First-principles data

DFT-r2SCAN run on Rb₃AuC₄N₄ (R3c), at the lattice parameters of K₃AuC₄N₄ finished: static k value = 5.5
DFT-r2SCAN run on Cu2SiS3 (Cmc21), +2.25% biaxial strain in the (010) plane finished: static k value = 9.9
N12 run on ordered Ba₀.₅Ca₀.₅Se (P6₃/mmc), at the lattice parameters of BaCaS₂ finished: static k value = 10.9
DFT-PBEsol run on delafossite CuGaO₂, uniaxial [0001] strain of -0.8% finished: static k value = 10.3
DFT-PBEsol run on NaLiGeF₆ (P312) finished: static k value = 5.2
DFT-r2SCAN run on Li₂NaTaS₄ (P4̄2m), +4.5% biaxial (001) strain at constant perpendicular cell length finished: static k value = 3.7
DFT-PBEsol run on RbCdInCl6 (P312) finished: static k value = 6.6
DFT-r2SCAN run on Y₂TeSeF₂ (C2/m), biaxially strained by +0.5% in the (010) plane (remark: doubtful) finished: static k value = 18.4